Simulation summary

| Crystal | Space group | Method | Atomic volume [Å3/atom] |
|---|---|---|---|
| Ba$_{2}$SbI | #156 | PBEsol | 50.6 |